Simulation summary

Task: estimate the r²SCAN result for La2AgO (#63).
Answer: (ρλ)_max (worst transport axis) 57.3 ×10⁻¹⁶ Ω m²

Q: What does r²SCAN give for NiPt3 (#187)?
A: The (ρλ)_max (worst transport axis) is 14.4 ×10⁻¹⁶ Ω m² and the transport spin polarization P_t is 15 %.

Task: estimate the r²SCAN result for Mn3As (#139).
Answer: (ρλ)_max (worst transport axis) 13.5 ×10⁻¹⁶ Ω m² and transport spin polarization P_t 7 %

Q: What does r²SCAN+rVV10 give for Ca6NiAs2 (#189)?
A: The (ρλ)_max (worst transport axis) is 573 ×10⁻¹⁶ Ω m².